Calculated properties

ReF$_4$ (C2/m) (spin-restricted) was studied in DFT (r2SCAN), where its density equals 5.49 g/cm³ and its cohesive energy equals 4.48 eV/atom. Experimentally, ReF4 (tetragonal) has a density of 7.49 g/cm³ (298 K).
Li$_2$Mn$_2$(PO$_4$)$_3$ (P2$_1$/c) was studied in r2SCAN+U, where its formation energy equals -2.37 eV per atom.
Within hybrid DFT (HSE06), LiLaSiO$_4$ (Cc) is found to have a calculated band gap of 6.99 eV.
Si2SbH7 (Pmn21) was studied in r2SCAN+D4, where its formation energy equals 0.07 eV per atom.